Simulation summary

PBEsol predicts that the (100) surface of MnFeHfSi2 [I-4m2] (7.4 Å film) has a calculated band gap of 0.00 eV.
vdW-DF3-opt1 gives the (110) surface of Hf2NbCN2 [I4mm] (11.2 Å film) a calculated band gap of 0.00 eV.
GW (G₀W₀@PBE) gives K2BeGeCl6 [R3] a calculated band gap of 6.23 eV.
HSE06 predicts that Ir2Co2NiAl5 [P2/m] has a calculated band gap of 0.00 eV.
HSE06 predicts that a NbFeGe(010) slab [Pnma] (thickness t = 9.5 Å) has a calculated band gap of 0.00 eV.
r2SCAN gives a RuCoGaGe(110) slab [F-43m] (thickness t = 8.3 Å) a calculated band gap of 0.00 eV.
HSE06 predicts that Sc3Hf2ZrRu3Ir3 [Imm2] has a calculated band gap of 0.00 eV.
r2SCAN+SOC predicts that a MoPtPd(010) slab [Imm2] (thickness t = 9.8 Å) has a calculated band gap of 0.00 eV.